Computed values

Calculations on the hexagonal TiCrP(10-10) surface (space group P-62m) (5.5 Å film) with PBEsol (remark: doubtful) yield a theoretical E<sub>g</sub> of 0.00 eV.
With PBE, we obtain for a sheet of Ta2Nb2SeS3Te4 a density of states within about 0.4 eV of the Fermi energy of 0.642 states/eV per atom and a mixing energy relative to isostructural TaNbSe<sub>2</sub>Te<sub>2</sub> and TaNbS<sub>2</sub>Te<sub>2</sub> sheets of -1.158 meV atom⁻¹.
With HSE06@PBE, we obtain for the hexagonal Ca<sub>3</sub>SSe<sub>2</sub>(11-20) surface (space group P-6m2) (4.1 Å film) a theoretical minimum direct energy gap of 3.509 eV.
Calculations on tetragonal ScZr<sub>2</sub>C<sub>3</sub> (space group I4/mmm) with LDA yield a density of states within about 0.4 eV of the Fermi energy of 0.325 states/eV per atom.
With HSE06@PBE, we obtain for the rhombohedral MgCdSe<sub>2</sub>(11-20) surface (space group R3m) (4.3 Å film) an electron affinity χ of 3.38 eV.
With LDA, we obtain for a neutral Mg-on-Zn antisite in orthorhombic MgZnF<sub>4</sub> (space group Cmmm) (24-atom cell) a mean outward NN displacement Δr around the defect of -0.034 Å and a largest displacement magnitude among host-lattice atoms of 0.043 Å.
Calculations on the hexagonal Mn<sub>2</sub>BiAs(11-20) surface (space group P-6m2) (3.8 Å film) with PBEsol yield a surface energy γ of 0.70 J/m².
Calculations on the orthorhombic WGeSi(010) surface (space group Cmmm) (12.0 Å film) with PBEsol yield a mean nearest-neighbour distance of 2.585 Å, a vertical distance between the film's topmost and bottommost nuclei of 11.24 Å and a smallest interatomic separation of 2.425 Å.
With r²SCAN, we obtain for Ag2AlGaTe4 (space group I-4) a theoretical max. energy gap near E<sub>F</sub> of 1.144 eV and a theoretical HOMO-LUMO gap of 1.144 eV.
Calculations on a Hg-for-Al substitution (site 1 of 2) in triclinic InGaAlAs<sub>3</sub> (space group P1) (1 in 4) with PBEsol (remark: doubtful: it includes the strain energy of another functional's geometry) yield a substitutional energy of 1.59 eV.
Calculations on the ilmenite cadmium metastannate(0001) surface (space group R-3) (5.0 Å film) with PBE+D3 yield a valence band maximum below the vacuum level of 6.25 eV.
Calculations on orthorhombic PtPdSi<sub>2</sub> (space group Pmn2<sub>1</sub>) with PBE yield a density of states within about 0.4 eV of the Fermi energy of 0.252 states/eV per atom.
With PBE, we obtain for the (010) surface of SnSi5 (space group Imm2) (11.9 Å film, hydrogen-capped) a valence band maximum below the vacuum level of 4.30 eV.
Calculations on the (010) surface of Mg2ZnO3 (space group Immm) (4.2 Å film) with PBEsol yield a surface energy γ of 0.92 J/m².
With PBEsol, we obtain for monoclinic KTl<sub>2</sub>Bi<sub>3</sub>S<sub>6</sub> (space group C2/m) (remark: doubtful: it relaxed to a cell whose proportions differ from the given one's by over 8%) a mean high-frequency relative permittivity of 12.93 and a long-wavelength index of refraction (isotropic average) of 3.596.
With LDA, we obtain for the orthorhombic NbMo(010) surface (space group Cmmm) (4.5 Å film) (remark: doubtful: it includes the strain energy of another functional's geometry) a surface energy γ of 2.80 J/m².